crystal; symmetry; system; functional; remark; result
Sn2Si7C; R3m; (11-20) surface, 7.7 Å film; DFT-r2SCAN; -; "avg. NN distance rNN 2.231 Å; slab thickness d between the centres of the outermost atoms 7.377 Å; minimum distance between any two atoms 1.774 Å"
Zn2ZrF8; C2/m; (001) surface, 8.5 Å film; DFT-HSE06; -; "avg. NN distance rNN 1.985 Å; slab thickness d between the centres of the outermost atoms 6.888 Å; minimum distance between any two atoms 1.915 Å"
CoNiSi2; P21; (001) surface, 8.8 Å film; DFT-r2SCAN; -; "avg. NN distance rNN 2.290 Å; slab thickness d between the centres of the outermost atoms 7.356 Å; minimum distance between any two atoms 2.264 Å"
AgCu5(010) surface; Amm2; t_film = 6.6 Å; DFT-r2SCAN; -; "avg. NN distance rNN 2.451 Å; slab thickness d between the centres of the outermost atoms 5.636 Å; minimum distance between any two atoms 2.379 Å"
VCo3; -; film with its surfaces parallel to the (0001) planes, approximately 14 Å thick, with Ru on the outermost Co sites; DFT-PBEsol; -; "avg. NN distance rNN 2.412 Å; vertical distance between the top and bottom atoms 12.25 Å; first-neighbor distance from a substitutional site to the film's host atoms 2.471 Å"
Ti3Zn2Ga(110) surface; P4/mmm; t_film = 7.9 Å; DFT-r2SCAN; -; "avg. NN distance rNN 2.711 Å; slab thickness d between the centres of the outermost atoms 6.197 Å; minimum distance between any two atoms 2.691 Å"
AgCrTe2(11-20) surface; R-3m; t_film = 7.9 Å; DFT-r2SCAN; -; "avg. NN distance rNN 2.664 Å; slab thickness d between the centres of the outermost atoms 6.065 Å; minimum distance between any two atoms 2.635 Å"
Sc5Sb4Se; Immm; (100) surface, 8.1 Å film; DFT-r2SCAN; -; "avg. NN distance rNN 2.791 Å; slab thickness d between the centres of the outermost atoms 6.682 Å; minimum distance between any two atoms 2.657 Å"
cristobalite-type germania(100) surface; P41212; t_film = 7.5 Å; DFT-HSE06; -; "avg. NN distance rNN 1.736 Å; slab thickness d between the centres of the outermost atoms 4.860 Å; minimum distance between any two atoms 1.729 Å"
Ta8Pd(100) surface; I4/mmm; t_film = 14.4 Å; DFT-r2SCAN; -; "avg. NN distance rNN 2.795 Å; slab thickness d between the centres of the outermost atoms 12.71 Å; minimum distance between any two atoms 2.757 Å"
ordered Mg2In2.5Ga0.5(110) surface; P4/mmm; t_film = 9.1 Å; DFT-r2SCAN; -; "avg. NN distance rNN 3.105 Å; slab thickness d between the centres of the outermost atoms 7.165 Å; minimum distance between any two atoms 3.004 Å"
Sc3Mn2PdGe3(010) surface; Amm2; t_film = 5.6 Å; DFT-PBEsol; not the ground state; "avg. NN distance rNN 2.573 Å; slab thickness d between the centres of the outermost atoms 4.535 Å; minimum distance between any two atoms 2.475 Å"